Calculated properties

| compound | symmetry | case | functional | remark | result |
|---|---|---|---|---|---|
| hydroxylated α-Al2O3(0001) (15.3 bridging OH/nm²) | - | C atom (bonded to 3 H and C; one of 2 alike) of intact adsorbed AlMe2(OiPr), surface concentration Γ = 0.73 nm⁻² | HSE06 ΔSCF on r2SCAN+rVV10 geometries | its lab check passed, but had no case like this | C 1s BE (vs. E_vac of the adsorbate-free surface, one-point calibration to experiment) 288.92 eV |
| TiBr4 + SiH4 → Ti(SiH3)Br3 + HBr (silylation, gas phase) | - | - | PBE0-D3(BJ)//ωB97X-D3(BJ) | not checked against measurements | reaction enthalpy ΔH_r (298 K) 153.5 kJ/mol |
| gas-phase reaction SiH3Ph → SiH2 + C6H6 | - | - | ωB97M-V//PBE0-D3(BJ) | not checked against measurements | one-step enthalpy of the transition state relative to the reactants at 298 K 279.3 kJ/mol; ΔG‡ (298 K, 1 bar), one step 278 kJ/mol; ΔG‡ (500 K, 1 bar), one step 276 kJ/mol; ΔG‡ (700 K, 1 bar), one step 273 kJ/mol |
| bare silicon (001) surface with a 2×1 reconstruction | - | band of the Si-H stretch of SiH bonded to C and two Cl (one mode per cell) at the reacting site after the step SiH2Cl2(g) → SiHCl2* + H* (at the two atoms of one dimer (bare Si and bare C)), in-plane cell area of 2.4 nm² | PBEsol | the product may have lower forms | d_avg of the bonds involved in the stretching mode 1.495 angstrom |
| O(2×1)/Mo(110) with threefold-hollow adsorption at θ_O = 0.5 | - | C atom (in CO; bonded to O, and to 2 Mo of the surface) of reacted tricarbonyl(1,3-cyclohexadiene)ruthenium (split into C8H8O2Ru (on Mo and O) and CO (on Mo)), surface concentration Γ = 0.89 nm⁻² | RPBE ΔSCF on r2SCAN+rVV10 geometries | its lab check passed, but had no case like this; other products may be lower | C 1s core-level binding energy (CLBE, Fermi-level reference, aligned to one measured peak) 285.17 eV |
| isolated O⁰–Hf⁰ atom pair | - | head-on impact, CM-frame energies, lowest electronic state obtained | scalar-relativistic Hartree-Fock | not checked against measurements | r_min(E = 300 eV) 0.674 angstrom; r_min(E = 1000 eV) 0.4735 angstrom; r_min(E = 3000 eV) 0.322 angstrom |
| InGaZnO4 in the amorphous phase | - | O atom (bonded to 2 In, 1 Ga and 1 Zn; 3.67 Å from the defect) at interstitial H (charge -1; as a hydroxyl; nearest metals Ga at 2.6 Å, Zn at 2.6 Å, Zn at 2.8 Å, In at 2.9 Å and In at 3.1 Å) | r²SCAN | such values missed their lab check; a learned potential made the glass; metals trap two of the electrons, and in HSE06 such forms are almost never as stable as charge +1 | ¹⁷O quadrupole coupling constant (C_Q) 3.97 MHz; EFG asymmetry parameter η 0.76 |
| Si0.5Ge0.5(100)-(2×1), with one H on each dimer atom | - | O atom (in C2H5O2; bonded to H and C) of reacted acetic acid (turned into C2H5O2 (with H from the slab, on Si)), coverage 0.82 per nm² | PBEsol ΔSCF on r2SCAN+rVV10 geometries | not checked against measurements; one random arrangement of the alloy; other products may be lower | change in oxygen 1s binding energy from that of oxygen bonded to hydrogen and carbon in AcOH vapor -2.51 eV |
| cubic scandium(III) oxide | #206 | Mg at the Sc position, substitutional on Wyckoff letter d (multiplicity 24), surrounded by 6 oxygen atoms averaging 2.12 Å away | HSE06 | the host's gap may be too narrow; not checked against measurements | transition level ε(+1/-1) measured from the VBM 1.06 eV; transition level ε(+1/-1) measured down from the CBM 4.67 eV |
| interstitial O near the interface of HfO2/SiO2 on Si(001) | - | in amorphous SiO2, 1.1 Å from interface 1 (SiO2 on the top Si(001) surface), bonded to 2 Si for q = 0 and 2 Si for q = -2 | HSE06 | one site in one model; the defect moves or rebonds away from this site; not converged with the cell's size; its depth differs with its charge; this method missed its lab check | energy of the 0/-2 charge transition level above the valence-band maximum of silicon 1.02 eV; thermodynamic transition level (0/-2), energy below the conduction band minimum of Si 0.11 eV; trap energy E_T − E_V for the 0/-2 transition, with respect to the a-SiO2 valence band 4.89 eV; conduction band minimum of amorphous SiO2 minus the (0/-2) charge transition level 2.58 eV; trap energy E_T − E_V for the 0/-2 transition, with respect to the a-HfO2 valence band 4.22 eV; conduction band minimum of amorphous HfO2 minus the (0/-2) charge transition level 1.34 eV |
| AlN(0001), with NH2 on three in four of the top Al atoms and NH3 on the rest | - | reaction N-H* + Ru(EtCp)(NC4H4) → N-Ru(EtCp)* + pyrrole (Ru(EtCp)(NC4H4) = (ethylcyclopentadienyl)(pyrrolyl)ruthenium), 1.00 nm² cell | HSE06-D3(BJ)//r2SCAN+rVV10 | r2SCAN+rVV10 missed its lab check on barriers; a higher saddle may lie on the way; other bonds change too; the polar slab has an unscreened field | activation energy from the adsorbed state 2.35 eV; E_TS relative to the separated reactants 1.51 eV |
| BN | F-43m | interstitial Co, in the lowest form on its migration path | r²SCAN | a rival form or path lies close; not checked against measurements | lowest principal elastic dipole moment at charge 0 (positive sign: defect expands the lattice) 17.8 eV; middle principal value of the elastic dipole tensor P_ij at q = 0 (positive = expands the crystal) 51.4 eV; maximum eigenvalue of the elastic dipole tensor P_ij for q = 0 (positive = expansive) 51.4 eV |
| an intermediate of the gas-phase ligand exchange AlF3 + TiCl4 → AlClF2 + TiCl3F | - | singlet, with both the old and the new bonds | ωB97X-D3(BJ) | - | entropy with respect to the infinitely separated reactants (298 K, 1 bar) -148.5 J/(mol K); net Hirshfeld charge on the first reactant moiety -0.16 e |
| isolated Cu⁰–Tc⁰ atom pair | - | lowest-energy state found, classical scattering from the repulsive branch, as a function of c.m. collision energy | scalar-relativistic CCSD(T) | not checked against measurements; less sure, as one determinant describes the pair poorly | momentum-transfer cross section at 100 eV 3.91 Å²; momentum-transfer cross section at 300 eV 2.46 Å²; momentum-transfer cross section at 1000 eV 1.39 Å²; momentum-transfer cross section at 3000 eV 0.758 Å² |
| isolated Ar⁰–Hf⁰ atom pair | - | head-on impact, CM-frame energies, lowest electronic state obtained | scalar-relativistic r2SCAN | not checked against measurements | r_min(E = 300 eV) 0.830 angstrom; r_min(E = 1000 eV) 0.591 angstrom; r_min(E = 3000 eV) 0.4205 angstrom |
| the gas-phase dissociative electron attachment e⁻ + InF(OH) → InF + OH⁻ | - | - | CCSD(T)//ωB97X-D3(BJ) | not checked against measurements | 0 K thermochemical limit for the reaction -0.31 eV |
| monoclinic HfO2(010) between Mo(110) electrodes | - | Hf atom (bonded to 4 O at 2.02 to 2.12 Å and 2 Mo at 2.96 to 3.32 Å; 2.6 Å into the monoclinic HfO2(010) from the electrode's outer plane) in a stack | r2SCAN ΔSCF | atoms' shifts narrowly missed their lab check; one small model of the interface; a final state screened by an electron from the metal, up to 1 eV under the poorly screened one; the oxide's binding energies are probably too high | Fermi-referenced Hf 4f binding energy of the solid minus the vacuum-referenced value for HfF4 gas -9.49 eV |
| Na2Si2O5 glass | - | reaction Si-O + H2O → Si-OH + H-O of one molecule with one Si-O bond, at one 1.57 Å bond of the attacked SiO4 unit, selected for low transition-state energy, the leaving O bound to 1 Si and 3 Na at 92°, 100° and 147° from the bond | PBE0-D3(BJ) on r2SCAN+rVV10 geometries | a learned potential made the glass; the attacked bond doesn't fully break | calculated band gap E_g at Γ for the transition structure 5.92 eV; calculated band gap E_g of the simulation cell (Γ point, product) 5.93 eV |
| a-InGaZnO (In:Ga:Zn = 2:1:2) | - | O atom (bonded to 1 In, 1 Ga and 2 Zn; 2.48 Å from the defect) at an O vacancy holding one H (charge +1; as H on metal; the missing O was bonded to 2 In and 2 Zn; nearest metals Zn at 1.8 Å, Zn at 1.9 Å, In at 2.2 Å, In at 2.6 Å and Ga at 3.4 Å) | r²SCAN | such values missed their lab check; a learned potential made the glass; the sign means little, as η is near 1 | ¹⁷O quadrupole coupling constant (C_Q) -2.11 MHz; EFG asymmetry parameter η 0.95 |
| amorphous In-Zn oxide (In:Zn = 5:1) | - | O atom (bonded to 3 In and 1 Zn; 3.80 Å from the defect) at interstitial H (charge +1; as a hydroxyl; nearest metals In at 2.6 Å, In at 2.7 Å, In at 2.9 Å, In at 3.0 Å and In at 3.2 Å) | LAK on r2SCAN geometries | such values missed their lab check; a learned potential made the glass | ¹⁷O quadrupole coupling constant (C_Q) -1.90 MHz |
| In-Zn-O in the amorphous phase (In:Zn at. ratio 2:1) | - | In atom (with a share of the trapped electrons; neighbours O at 2.14, 2.14, 2.16 and 2.16 Å; nearest metal In at 2.80 Å; 3.5 Å from the defect) at interstitial H (charge -1; as a hydroxyl; nearest metals In at 2.5 Å, In at 2.8 Å, In at 2.8 Å, In at 3.1 Å and In at 3.4 Å) | HSE06 on r2SCAN geometries | such values missed their lab check, which had only other elements; a learned potential made the glass; metals trap two of the electrons, and in HSE06 such forms are almost never as stable as charge +1; includes a lasting rearrangement of the glass; the sign means little, as η is near 1 | ¹¹⁵In nuclear quadrupole coupling constant (C_Q) -178 MHz; EFG asymmetry parameter η 0.93 |
| CF2O adsorbate on W(110) | - | - | optB88-vdW//rev-vdW-DF2 | the same calculation in rev-vdW-DF2 missed its lab check on binding energies; some starts fell apart, so it may be short-lived | harmonic Gibbs free energy of adsorption at 10 Pa and 200 °C -0.14 eV; harmonic Gibbs free energy of adsorption at 10 Pa and 300 °C 0.12 eV; harmonic Gibbs free energy of adsorption at 10 Pa and 400 °C 0.37 eV |
| Sc-rich antiphase boundary on (1 0 1) with displacement vector 1/2[1 -1 0] in L12 Al3Sc | - | - | PBEsol | not checked against measurements | APB formation energy per unit area, elemental Al as the reservoir 0.859 J m-2 |
| rutile-type TiO2 with 2 substitutional Al on the Ti sublattice and 1 vacancy on the O sublattice per 16-formula-unit cell | - | lowest arrangement found, stress-free, space group Fmm2, the ideal rutile cell's axes a ≤ b, single domain at 0 K and fixed strain | r2SCAN+rVV10 with PBEsol's Born charges and ε∞ | this method missed its lab check; a very soft mode makes the permittivity uncertain along one axis; functionals disagree over twofold along one direction; functionals disagree on whether it's polar; the cell is polar, so this may be a frozen ferroelectric's response; undoped rutile TiO2 comes out much too soft | smallest eigenvalue of the static dielectric tensor 63.1; middle eigenvalue of the static dielectric tensor 130; largest principal zero-frequency dielectric constant 950 |